First-principles data

Task: estimate the HSE06 result for electrons in tetragonal Bi₂DyO₄I (P4/mmm).
Answer: Seebeck coefficient at 600 K (doping 1e+18 per cm³) -406 μV/K, Seebeck coefficient at 600 K (doping 1e+19 per cm³) -216 μV/K and Seebeck coefficient at 600 K (doping 1e+20 per cm³) -72 μV/K

Task: estimate the r²SCAN result for trigonal RbAg₃CdC₆N₆ (P312).
Answer: static dielectric constant 4.8

Task: estimate the r²SCAN+SOC result for electrons in hexagonal GaScO₃ (P6₃cm).
Answer: Seebeck coefficient at 900 K (doping 1e+18 per cm³) -534 μV/K, Seebeck coefficient at 900 K (doping 1e+19 per cm³) -338 μV/K and Seebeck coefficient at 900 K (doping 1e+20 per cm³) -159 μV/K

Q: What does r²SCAN give for AgBS2 (I-42d)?
A: The volume is 16.1 Å³ per atom.

Task: estimate the r²SCAN result for elpasolite-type N₂H₈NaAlF₆ (remark: has imaginary modes).
Answer: electronic permittivity 2.02, refractive index 1.42, birefringence 0.000, reflectance below the gap 0.030, electronic polarisability 8.87 Å³ per formula unit and highest polar longitudinal frequency 3522 cm-1

Task: estimate the r²SCAN result for monoclinic GaCuOS (P2₁/c) (remark: has imaginary modes).
Answer: most imaginary phonon frequency -27 cm-1 and highest phonon frequency 796 cm-1

Q: What does r²SCAN give for monoclinic MgCaSrSi₂O₇ (P2₁)?
A: The strongest Raman line is 906 cm-1, the strongest Raman line percent of area is 30, the strongest Raman line efficiency is 24 ×10⁻⁹ per cm per sr, the total Raman efficiency is 80 ×10⁻⁹ per cm per sr and the mean electronic permittivity is 2.73.

Task: estimate the r²SCAN+SOC result for holes in triclinic C₆H₆CdINO₃ (P1̄) (remark: The holes are so heavy that they may hop rather than move in bands, which the calculation assumes).
Answer: Seebeck coefficient at 300 K (doping 1e+18 per cm³) 723 μV/K, Seebeck coefficient at 300 K (doping 1e+19 per cm³) 525 μV/K, Seebeck coefficient at 300 K (doping 1e+20 per cm³) 325 μV/K and Seebeck coefficient at 300 K (doping 1e+21 per cm³) 111 μV/K

Q: What does HSE06+SOC give for holes in monoclinic Li₂B₂Se₅ (C2/c)?
A: The Seebeck coefficient at 900 K (doping 1e+18 per cm³) is 706 μV/K, the Seebeck coefficient at 900 K (doping 1e+19 per cm³) is 508 μV/K, the Seebeck coefficient at 900 K (doping 1e+20 per cm³) is 316 μV/K and the Seebeck coefficient at 900 K (doping 1e+21 per cm³) is 152 μV/K.

Q: What does r²SCAN+U give for monoclinic VAgF₅ (C2/c) (remark: has imaginary modes; without LO-TO splitting)?
A: The highest zone-center phonon frequency is 668 cm⁻¹.

Task: estimate the r²SCAN result for triclinic Sn₂CaO₅ (P1̄) (at 300 K).
Answer: median free path (heat carriers) 15 nm, median speed (heat carriers) 3.0 km/s and median lifetime (heat carriers) 4.8 ps

Task: estimate the r²SCAN result for SrIrGe3 (I4mm).
Answer: resistivity rise at 300 K 0.36 % per K, resistivity at 77 K 4.9 μΩ cm, resistivity of 8nm wire along best of three axes at 300 K 34 μΩ cm, current weighted mean free path at 300 K 8.1 nm, Drude lifetime at 300 K 10 fs and electronic thermal conductivity by Wiedemann Franz at 300 K 26 W/(m K)

Q: What does r²SCAN give for hexagonal Ga₂Yb (P6₃/mmc)?
A: The highest mode slope is 4.3 cm-1/GPa, the highest mode Gruneisen parameter is 1.26, the least Gruneisen parameter of modes from 50 cm-1 is 0.8 and the bulk modulus is 62 GPa.

Task: estimate the r²SCAN result for Na2Cu2Si4O11 (P-1) (at 600 K).
Answer: lattice thermal conductivity (a) 2.4 W/(m K), lattice thermal conductivity (b) 1.8 W/(m K) and lattice thermal conductivity (c) 1.2 W/(m K)

Q: What does r²SCAN give for SrZrSi2O7 (P21/c)?
A: The formation energy is -3.35 eV per atom.

Task: estimate the HSE06+SOC result for orthorhombic ordered Na₀.₅Li₁.₅Si₃ (Pnma).
Answer: undoped conductivity over relaxation time (300 K) 0.00033 ×10¹⁸ per Ω m s, undoped conductivity over relaxation time (600 K) 0.079 ×10¹⁸ per Ω m s and undoped conductivity over relaxation time (900 K) 0.60 ×10¹⁸ per Ω m s

Q: What does r²SCAN+SOC give for holes in Mg3V2O8 (Cmce)?
A: The Seebeck coefficient at 600 K (doping 1e+18 per cm³) is 763 μV/K, the Seebeck coefficient at 600 K (doping 1e+19 per cm³) is 565 μV/K, the Seebeck coefficient at 600 K (doping 1e+20 per cm³) is 368 μV/K and the Seebeck coefficient at 600 K (doping 1e+21 per cm³) is 180 μV/K.

Task: estimate the HSE06+SOC result for electrons in tetragonal Ga₂CuAgSe₄ (I4̄).
Answer: Seebeck coefficient at 300 K (doping 1e+18 per cm³) -223 μV/K, Seebeck coefficient at 300 K (doping 1e+19 per cm³) -78 μV/K and Seebeck coefficient at 300 K (doping 1e+20 per cm³) -22 μV/K

Q: What does r²SCAN give for BaVF7 (P21/m)?
A: The hole Frohlich coupling is 15.0 and the mean longitudinal polar phonon is 35 meV.

Q: What does HSE06+SOC give for holes in monoclinic ordered CdGeAs₁.₅P₀.₅ (C2)?
A: The Seebeck coefficient at 600 K (doping 1e+18 per cm³) is 501 μV/K, the Seebeck coefficient at 600 K (doping 1e+19 per cm³) is 314 μV/K, the Seebeck coefficient at 600 K (doping 1e+20 per cm³) is 170 μV/K and the Seebeck coefficient at 600 K (doping 1e+21 per cm³) is 76 μV/K.

Task: estimate the r²SCAN result for rhombohedral NbCu₃TeSe₃ (R3m).
Answer: largest longitudinal e 0.16 C/m², largest longitudinal d 3.3 pC/N, largest shear d 5.5 pC/N, size of hydrostatic d 1.6 pC/N, largest longitudinal g 48.1 mV m/N and largest thickness coupling k2 0.5 %

Q: What does r²SCAN give for chalcopyrite BeGeP₂?
A: The mean on site force constant (Be) is 148 N/m, the mean on site force constant (Ge) is 233 N/m and the mean on site force constant (P) is 212 N/m.

Q: What does HSE06 give for orthorhombic CuErBaS₃ (Cmcm)?
A: The electronic permittivity is 5.66, the refractive index is 2.38, the birefringence is 0.128, the reflectance below the gap is 0.167 and the electronic polarisability is 19.8 Å³ per formula unit.

Q: What does r²SCAN+rVV10 give for orthorhombic DySBr (Pmmn)?
A: The rms displacement at 298 K (Br, a) is 0.117 Å, the rms displacement at 298 K (Br, b) is 0.189 Å and the rms displacement at 298 K (Br, c) is 0.124 Å.